| compound | symmetry | case | functional | remark | result |
|---|---|---|---|---|---|
| NaRhSe2 | R-3m | on the lattice of NaRhS2 | PBEsol | - | lowest optical phonon at the zone centre (negative if imaginary) 179.7 cm⁻¹ |
| CV2 | P-3m1 | +3.6% shear strain between [0001] and [1-100] | GFN1-xTB (tight binding) | without LO-TO splitting | highest zone-center phonon 430 cm⁻¹ |
| ScInAl2N4 | R-3m | -3.6% biaxial strain in the (0001) plane, other dimensions held | HSE06 | - | computed band gap 2.44 eV |
| GaB4AsP3Sb | P1 | - | HSE06 | doubtful: it includes the strain energy of another functional's geometry | energy of mixing from GaB4P4Sb and GaB4As4Sb in the I-4 structure 2.297 meV/atom |